Computed values

DFT-PBEsol run on titanium disilicide (TiSi2) (Fddd), randomly distributed substitutional Hf on Ti sites, Ti-site fraction 19%, overall site fraction 6.2/100 finished: typical nearest-neighbour Hf–Hf separation = 4.24 angstrom, typical dNN(Hf→Ti) = 3.18 angstrom, typical dNN(Hf→Si) = 2.60 angstrom, typical nearest-neighbour Ti–Ti separation = 3.20 angstrom, typical dNN(Ti→Si) = 2.54 angstrom, typical nearest-neighbour Si–Si separation = 2.52 angstrom